Computed values

Calculations on ordered Rb2Te0.5S0.5Se2 in #8 with MACE-MPA-0 (machine-learned potential) yield a mean atomic volume of 37.0 Å³/atom.
Calculations on the (11-20) surface of SnSi3CGe3 in R3m (9.6 Å film) with GGA-PBEsol yield a WF of 4.66 eV.
With HISS, we obtain for a neutral Ga-on-B antisite in a sheet of GaBNP (32-atom cell) an E_vac − E_CBM of 3.60 eV.
Calculations on the neutral point defect V_Sn in PdSSn in #198 (24-atom supercell) with r2SCAN meta-GGA yield a mean outward NN displacement Δr around the defect of 0.041 Å and a largest displacement magnitude among host-lattice atoms of 0.151 Å.
With HSE06@PBE, we obtain for the CdHgTe3Zn (11-20) surface in #156 (6.7 Å thin film) a computed smallest direct gap of 1.940 eV.
With HSE06 hybrid DFT, we obtain for P substituting for Bi in tetragonal zircon BiVO4 in I41/amd (1 in 6) (remark: doubtful: it includes the strain energy of another functional's geometry) a ΔE_sub of 0.47 eV.
Calculations on the point defect N_O (site 3 of 4) in ordered Sn0.25Ge0.75O2 in #10 (1 out of 32) with r2SCAN meta-GGA yield a ΔE_sub of 4.26 eV.
Calculations on the point defect Al_Mg in Ag3Mg3Pd2 in #189 (1 out of 9) with r²SCAN+rVV10 yield a density of states N(E) averaged over approximately E_F ± 0.4 eV of 0.313 states/eV per atom.
With r2SCAN meta-GGA, we obtain for the Br2Cl4Cs2Te (100) surface in #139 (7.5 Å thin film) an E_vac − E_CBM of 3.72 eV.
Calculations on a neutral Co-on-Mo antisite in MoIr2Co in I4/mmm (32-atom cell) with PBEsol+DMFT yield a largest persistent d-electron local moment in the paramagnet of 0.775 Bohr magnetons and a largest instantaneous d-shell moment m_inst of 1.754 Bohr magnetons.
Calculations on AlMo2PtTiW3 in #1 with EAM (force field) yield a polycrystalline shear wave velocity of 2.803 km s⁻¹ and a θ_D from the mean sound velocity of 366.5 K.
Calculations on the point defect Ag_In in Co2InY in #51 (1 out of 8) with GGA-PBEsol yield a density of states N(E) averaged over approximately E_F ± 0.4 eV of 1.151 states/eV per atom, a spin polarisation near the Fermi level of -47.53 % and a maximum spin magnetic moment on a single atom of 1.415 Bohr magnetons.
With GGA-PBEsol, we obtain for the B4Pr (100) surface in #127 (3.6 Å thin film) a WF of 2.91 eV.
With DD-r²SCANH, we obtain for ordered Sc0.375Ga0.25Al0.375N in #156 a computed widest DOS gap near the Fermi level E_F of 4.366 eV and a computed highest occupied to lowest unoccupied eigenvalue gap of 4.366 eV.
With PET-MAD-S 1.6 (machine-learned potential), we obtain for Br5Fr2Na3 in #12 a lowest zone-center optical phonon frequency (negative if imaginary) of 32.42 1/cm.
With SOGGA, we obtain for the (110) surface of TiRh2Al3 in P4/mmm (8.3 Å film) (remark: doubtful: it includes the strain energy of another functional's geometry) a specific surface energy of 2.16 J/m².
Calculations on Ag3Zr2 in #129 with GGA-PBEsol yield a ΔH_f of -0.12 eV per atom.
Calculations on AgCu2SbTe4 in #121 with GGA-PBEsol yield a density of states N(E) averaged over approximately E_F ± 0.4 eV of 0.362 states/eV per atom.
With PET-OMat-S (machine-learned potential), we obtain for the (110) surface of Y5PtZn4 in P4/mmm (10.0 Å film) a specific surface energy of 0.92 J/m².
With GGA-PBEsol, we obtain for the CrCu8 (110) surface in #139 (10.8 Å thin film) a density of states N(E) averaged over approximately E_F ± 0.2 eV of 0.436 states/eV per atom and a spin polarisation near the Fermi level of 1.22 %.
With GGA-PBEsol, we obtain for the In5MgNi6 (100) surface in #12 (19.6 Å thin film) a density of states N(E) averaged over approximately E_F ± 0.2 eV of 0.549 states/eV per atom.
Calculations on the point defect B_C (next to 2 Nb and 2 Si) in C3NbSi2 in #8 (1 out of 15) with r²SCAN+SOC yield a density of states N(E) averaged over approximately E_F ± 0.4 eV of 0.274 states/eV per atom.
Calculations on NiPtSi2 in #31 with optB86b-vdW (remark: doubtful: it includes the strain energy of another functional's geometry) yield a ΔH_f of -0.56 eV per atom.
With HSE06 hybrid DFT, we obtain for CCr2Rh2 in #166 a density of states N(E) averaged over approximately E_F ± 0.2 eV of 0.587 states/eV per atom.
With r²SCAN+D3(BJ), we obtain for Si substituting for Te in MgTe in F-43m (1 in 16) a ΔE_sub of 4.94 eV.
With SevenNet-l3i5 (machine-learned potential), we obtain for the point defect Li_Mg in AgAuMg2 in #225 (1 out of 16) a ΔE_sub of 0.00 eV.
With HISS, we obtain for Mo2TiV5 in #139 a computed energy band gap of 0.00 eV.
Calculations on the FeLuNO (110) surface in #123 (4.6 Å thin film) with TM yield a net magnetic moment μ of 0.99 μB/atom.
Calculations on the neutral point defect V_Co in CoNi5Pt6 in #123 (48-atom supercell) with GGA-PBEsol yield a mean outward NN displacement Δr around the defect of -0.018 Å and a largest displacement magnitude among host-lattice atoms of 0.038 Å.
Calculations on the neutral point defect v_K in Br6K2V in #225 (36-atom supercell) with r2SCAN meta-GGA yield a spin polarisation near the Fermi level of 81.30 %, a total spin moment per cell of 3 Bohr magnetons and a maximum spin magnetic moment on a single atom of 0.965 Bohr magnetons.
With GGA-PBEsol, we obtain for As3In4N in #4 a unit-cell edge length a of 7.093 Å, a unit-cell edge length b of 7.050 Å and a unit cell dimension c of 7.113 Å.
With r2SCAN meta-GGA, we obtain for the neutral point defect V_Be (next to 2 S and 2 Se) in Be2SSe4Zn3 in #8 (30-atom supercell, elemental reference states) a defect formation energy of 3.74 eV.